Simulation summary

Compound  Symmetry  Method  Heat of formation [eV/atom]
ScLu2YO6  P1  SevenNet-0 (machine-learned potential)  -3.7